Simulation summary

| compound | symmetry | system | theory | remark | effective mass of electrons [m_0] | experiment |
|---|---|---|---|---|---|---|
| rhombohedral Al₄C₃ | - | (0001) in-plane biaxial strain of +1.5% | DFT (PBEsol) | doubtful | 0.34 | - |
| PbSrTi₂O₆ | P4mm | - | PBE+U | doubtful | 0.72 | - |
| InAlO3 | R3c | - | DFT (PBE) | - | 0.27 | - |
| Li₄TiS₄ | I-42m | - | DFT (PBEsol) | - | 1.03 | - |
| CaAl₂ZrO₆ | R32 | using the CaAl₂TiO₆ cell parameters | DFT (PBE) | - | 1.34 | - |
| GeSe | - | sheet, biaxial strain ε_∥ = +1.5% | r²SCAN+rVV10 | - | 0.20 | - |
| YLuSi2O7 | C2 | +1.6% biaxial strain in the (001) plane, other dimensions held | vdW-DF2 | - | 0.51 | - |
| Rh2O3(II)-type Ga₂O₃ | - | (001) in-plane biaxial strain of -2.4% | DFT (PBEsol) | - | 0.23 | unstrained Ga2O3 (β, C2/m): electron mass = 0.28 m_e (single crystal, approximate) |
| Mg₂CdHgTe₄ | Cm | (001) in-plane biaxial strain of +0.75% | mBJ | - | 0.20 | - |
| YScGa₄N₆ | Cm | - | r2SCAN meta-GGA | - | 0.48 | - |
| ordered Sc₀.₅In₀.₅N | R-3m | - | BLYP | - | 0.74 | - |
| SnGeSi2O8 | Pmmm | - | DFT (PBE) | - | 0.28 | - |
| ordered SnS₁.₅Se₀.₅ | Imm2 | uniaxially strained by -1.2% along [100] | DFT-LDA | - | 0.38 | - |
| Bi₅SbSe₉ | - | sheet | DFT-LDA | - | 0.10 | - |
| GeS | - | sheet | r²SCAN+rVV10 | doubtful | 0.18 | - |
| MgSbF5 | P21/c | +0.8% biaxial strain in the (010) plane | DFT-LDA | - | 0.88 | - |
| TiBr2 | - | sheet, -1.2% uniaxial strain along a shortest lattice vector | DFT-LDA | - | 1.10 | - |
| ordered Mg₀.₅Zn₀.₅O | Ima2 | uniaxially strained by +2.25% along [010] | vdW-DF-C09 | - | 0.25 | - |
| ordered Sn₀.₇₅Si₀.₂₅O₂ | Immm | (001) in-plane biaxial strain of +0.75% | DFT (PBE) | - | 0.16 | - |
| BaNi₂Sb₂O₈ | R3 | - | PW91 | - | 0.37 | - |
| ordered NaCl₀.₆I₀.₄ | C2/m | (001) in-plane biaxial strain of -1% | DFT (PBE) | - | 0.35 | - |
| Na₄MoWO₈ | F-43m | uniaxially strained by -1.2% along [110] | r2SCAN meta-GGA | doubtful | 8.02 | - |
| YScInN₃ | C2/m | at 4 GPa | r2SCAN meta-GGA | - | 0.43 | - |
| ordered W₀.₇₅Mo₀.₂₅Te₂ | Imm2 | - | rev-vdW-DF2 | doubtful | 0.45 | - |